Task: estimate the HSE06 hybrid DFT result for a Si dangling bond (back-bonded to two Ge and one O) near the HfO2/SiO2/Si0.75Ge0.25(001) interface with Si0.75Ge0.25 strained to Si (0.4 Å into the Si0.75Ge0.25 from interface 4, the lower (001) face of Si0.75Ge0.25 against SiO2) (remark: one site in one model; one charge is only metastable; this method failed its lab check on Si and SiC).
Answer: transition level above valence band of Si0.75Ge0.25 (+1/0) -0.04 eV, transition level below conduction band of Si0.75Ge0.25 (+1/0) 0.95 eV, transition level above valence band of amorphous HfO2 (+1/0) 3.47 eV, transition level below conduction band of amorphous HfO2 (+1/0) 2.09 eV, transition level above valence band of amorphous SiO2 (+1/0) 4.04 eV and transition level below conduction band of amorphous SiO2 (+1/0) 3.44 eV

Task: estimate the TASK result for interstitial H near the interface of SiO2 on Si0.75Ge0.25(110) strained to Si (0.1 Å into the Si0.75Ge0.25 from interface 2, bonded to 2 Si at charge +1, bonded to 1 Si at charge -1) (remark: one site in one model; a metastable level in HSE06; the same calculation in HSE06 missed its lab check).
Answer: transition level above valence band of Si0.75Ge0.25 (0/-1) 0.08 eV